Simulation summary

formula	symmetry	method	result
Mn(VO)<sub>2</sub>(PO<sub>4</sub>)<sub>2</sub>	#14	r2SCAN+U	nearest neighbours (P–O) 1.52 Å; nearest neighbours (V–O) 1.66 Å; nearest neighbours (Mn–O) 2.11 Å
RbMnBeAs<sub>2</sub>	#119	HSE06 hybrid DFT	calculated band gap 0.00 eV